{"formula": "PrEu2O3", "sg": "P-3m1", "xc": "DFT-r2SCAN", "V/N [A^3/atom]": 16.1}
{"formula": "In2P2Se3S5", "sg": "P2", "xc": "HSE06+D3", "computed band gap [eV]": 2.75}
{"formula": "LaY3Hf2Ta2N10(041) slab", "sg": "Pm", "xc": "DFT-r2SCAN", "remark": "may be polar", "surface energy per unit area [J/m²]": 1.76}
{"formula": "Mg3CdTe4", "sg": "I-42m", "xc": "r2SCAN+rVV10", "net spin moment [μB/atom]": 0.00}